GeO7SiY2 (Cm) (-3% strain applied along the [010] axis) was studied in GLLB-SC, where its average electron effective mass equals 0.54 m0. ordered Mg0.5Zn0.5O (Cm) (-2.4% strain applied along the [010] axis) was studied in DFT (PBE), where its average electron effective mass equals 0.26 m0.